Formula	Case	Method	Remark	Result
α-cristobalite SiO2(101) with 4.9 single silanols per nm²	reaction O-SiCl3* + H2 → O-SiHCl2* + HCl (co-reactant's ligand exchange; following O-H* + SiCl4 → O-SiCl3* + HCl; the grafted Si is bonded to one O of the surface), 1.63 nm² cell	r2SCAN+rVV10	-	theoretical electronic gap of the thin slab model with its surface states prior to the reaction step 6.62 eV; theoretical band gap Eg of the thin slab with surface states at the transition-state geometry 5.14 eV; theoretical HOMO–LUMO gap of the thin slab after reaction (including surface states, any gaseous by-product removed) 6.60 eV
one B atom on free-standing monolayer h-BN with a 21.8° tilt boundary of pentagons and heptagons, with B-B bonds	the relaxed defect's two sides differ, and one is called the upper	rev-vdW-DF2 on r2SCAN+rVV10 geometries	r2SCAN+rVV10 missed the one such barrier measured; bonds of the sheet break open; the top is no saddle, but the path's highest minimum; only between two bound sites, not for getting free; leaving the opening costs more; changing places with one of the sheet's atoms may be far easier; partly strain, at r2SCAN+rVV10's lattice constant	barrier to pass through the sheet from where it lands, from above 0.75 eV; ΔE‡ for passage from below, landing-site reference 0.00 eV
an adatom of N on free-standing monolayer GaSe	-	rev-vdW-DF2	the same atoms are lower as another defect; not checked against measurements	uncharged-defect formation energy (μ from N2 gas) 3.46 eV
HfSiO4 in non-crystalline form	reaction Si-O + CH3OH → Si-OCH3 + H-O of one molecule with one Si-O bond, one 1.6 Å bond in a 130° Si–O–Si bridge, selected for low TS energy, attacked Si center bearing 4 O, leaving O shared by 2 Si, evaluated prior to the molecule's arrival	r2SCAN+rVV10	a learned potential made the glass	Bader atomic charge Q of the attacked silicon centre 3.25 e; Bader charge on the leaving O atom -1.63 e
H-saturated Si(100)-2×1 (two H per dimer, one on each Si)	reaction Si-H* + Ge(OEt)4 → Si-Ge(OEt)3* + EtOH (ligand exchange on a hydrogen-ended surface), periodic cell with a 1.18 nm² cross section	transition-state theory on r2SCAN+rVV10	not checked against measurements; crowded by its periodic images	log10 k for the surface reaction of the adsorbed reactant (k in s⁻¹, 100 °C) -6.6; log10 k for the surface reaction of the adsorbed reactant (k in s⁻¹, 200 °C) -2.5; log10 k for the surface reaction of the adsorbed reactant (k in s⁻¹, 300 °C) 0.2; log10 k for the surface reaction of the adsorbed reactant (k in s⁻¹, 400 °C) 2.1
reconstructed OH-terminated amorphous InGaZnO4 surface with 5.2 HCl/nm² added	recoil ejection of ZnCl from the surface, outward-normal kick to the whole ZnCl group, 1 Zn-O and 2 Zn-Cl bonds to the surface, Zn 1.47 Å below the highest atom, 1.16 nm² cell, 0 K	DFT (r2SCAN)	not checked against measurements; a learned potential made the glass	neutral ZnCl removal energy at frozen geometry 6.12 eV
amorphous CaMgSi2O6	reaction Ca-O + NH3 → Ca-NH2 + H-O of one molecule with one Ca-O bond, at one 2.44 Å bond picked as typical, with the attacked Ca bonded to 5 O, and the leaving O to 1 Si, 1 Mg and 2 Ca at angles of 90°, 95° and 123° to the bond	r2SCAN+rVV10	a learned potential made the glass; other bonds change too	zero-point vibrational energy correction to the reaction energy (isolated molecule and bare glass as reactants) 0.03 eV
adsorbed Ti monomer on Cu(110) stretched biaxially by 1.5%	-	DFT (PBEsol)	not checked against measurements; the adatom is metastable, as it's lower once it enters or rearranges the surface	hopping diffusion barrier E_hop along the lowest-barrier direction 0.127 eV; Ed (hopping, second easiest direction) 1.627 eV; exchange diffusion barrier with a surface atom 0.171 eV